Simulation summary

GGA-PBE predicts that the (111) surface of PtIn2 (space group Fm-3m) (11.2 Å film) has a surface formation energy of 0.71 J/m². GGA-PBEsol predicts that the (11-20) surface of In2AlP3 (space group P3m1) (6.1 Å film) has a surface formation energy of 0.80 J/m².